Calculated properties

BaMn₂As₂O in P4/mmm, neutral missing As atom, cell size N_atoms = 24 / PBEsol / mean radial displacement of the defect's first coordination shell (positive outward) 0.038 Å / largest displacement magnitude among host-lattice atoms 0.370 Å
TiMn3Co4 in Im-3m / r2SCAN (remark: doubtful) / net magnetic moment μ 1.65 μ_B/atom
HgZn4Se2S2Te in Pm / PET-OMat-S+D3(BJ) (machine-learned potential) / E_f -0.54 eV per atom
Ta₂Mo₂Se₅Te₃ in P3m1, P incorporated on the Te sublattice (site 1 of 3), 1 out of 9 / HSE06 / electronic DOS in a window of about ±0.4 eV centered on the Fermi energy 0.187 states/eV per atom / electron spin polarization in an energy window around EF 13.91 % / total spin moment ms of the cell 4.754 μ_B / largest atomic spin magnetic moment 0.493 μ_B
Sr₂AuZn₄Sn₃ in C222, Ag incorporated on the Zn sublattice (site 2 of 3), 1 out of 12 / HSE06 / ΔE_sub 0.03 eV
CoPd₄Al₅ in P4/mmm, (101) face, 8.7 Å thick layer / PBEsol / net magnetic moment μ 0.02 μ_B/atom
TiMoSTe₃ in P3m1, vanadium incorporated on the Ti sublattice, 1 out of 4 / r2SCAN+rVV10 / cell length a 3.522 Å / c lattice constant 13.64 Å / mean dopant-site bond length (CN = 3) 2.445 Å / relative variation of the volume per atom -1.060 %
β-B₂O₃ in Cmc2₁, (010) face, 4.6 Å thick layer / PBEsol / E_vac − E_CBM 1.55 eV
Ti₃Sb in Pm3̄m, (111) face, 9.5 Å thick layer / rMS-RPBEl / electronic DOS in a window of about ±0.2 eV centered on the Fermi energy 1.190 states/eV per atom
Hf3TaFe4 in P4/mmm / r2SCAN / V/N 15.1 Å³ per atom
Ba2Mg4GaSn3 in C222 / r2SCAN / cell length a 6.814 Å / lattice parameter b 6.872 Å / c lattice constant 12.18 Å
NbCu₂ in I4/mmm, (100) face, 5.4 Å thick layer / LDA / calculated VBM–CBM gap 0.00 eV
ScInGaN3 in Cc / PBE0-1/3 / calculated largest energy gap near the Fermi level 4.705 eV / calculated energy separation between the highest filled and lowest empty states 4.705 eV
LaYSc₂O₆ in Pmn2₁ / MACE-MPA-0 (machine-learned potential) (remark: without LO-TO splitting) / highest-frequency Γ mode without LO–TO splitting 625 cm^-1
SrLaZn₂Si₂ in P3̄m1, (112̄0) face, 6.3 Å thick layer / PBEsol / E_vac − EF 3.68 eV
In₅AsSb₄ in Cm, neutral missing Sb atom (site 2 of 4), 30-atom cell, chemical potentials of the pure elements / PBEsol (remark: doubtful) / formation enthalpy 2.13 eV
tetragonal InTe in I4/mcm, Hf incorporated on the In sublattice (10-fold site), 1 out of 16 / r2SCAN+SOC (remark: doubtful: the cell's symmetry or starting geometry may have kept it from a lower structure) / ΔE_sub 1.47 eV
Se in Pm3̄m, (111) face, 6.4 Å thick layer / LDA / E_vac − EF 5.11 eV; vs measured: Se (grey, P3121): work function 5.9 eV
W₂SeTe₃, neutral missing W atom (next to 2 Se, 4 Te and 2 W) in a sheet, 36-atom cell, chemical potentials of the pure elements / r2SCAN / formation enthalpy 2.19 eV
Y2PdIn8 in P4/mmm, Sn substituting for In (site 1 of 3), 1 in 24 / PET-OMat-S (machine-learned potential) / ΔE_sub -0.16 eV
Ge₆Si₅C₃ in Cm / HISS / electronic DOS in a window of about ±0.4 eV centered on the Fermi energy 0.010 states/eV per atom
CoAl2TeO8 in Cmmm, (010) surface, 9.5 Å film / HSE12s (remark: doubtful: it includes the strain energy of another functional's geometry) / surface energy γ 0.65 J/m^2
CuTiGe in I4/mmm, Bi substituting for Ge, 1 in 18 / r2SCAN / ΔE_sub 1.93 eV
Co₃Cu₄ in R3m, (112̄0) face, 5.0 Å thick layer / r2SCAN+rVV10 / net magnetic moment μ 0.84 μ_B/atom
YCo₂BGe in I4mm, (100) face, 5.6 Å thick layer / HSE12 (remark: doubtful) / E_vac − EF 4.14 eV
NiSe in P3̄m1, free-standing 2D crystal, 4-layer stack / BEEF-vdW / cleaving energy 0.24 J/m^2
PdAg2 in Pnma, (100) surface, 11.5 Å film / HSE06 (remark: doubtful: it includes the strain energy of another functional's geometry) / surface energy γ 1.10 J/m^2
SrCa₄O₅ in C2/m, (010) face, 6.8 Å thick layer / r2SCAN+D3(BJ)-ATM / E_vac − E_CBM 1.06 eV
CrB-type NbB, (100) face, 6.6 Å thick layer / PET-OMat-S (machine-learned potential) / surface energy γ 3.47 J/m^2
Cu₂NiAsS₄ in I4̄2m, Mg incorporated on the Ni sublattice, 1 out of 4 / r2SCAN / ΔE_sub -2.15 eV
Pt₄SSe₅Te₂ in P1 / HSE06 / electronic DOS in a window of about ±0.4 eV centered on the Fermi energy 0.181 states/eV per atom
Ag2HgBr4 in I-42m, (101) surface, 10.7 Å film / LDA / E_vac − E_CBM 5.23 eV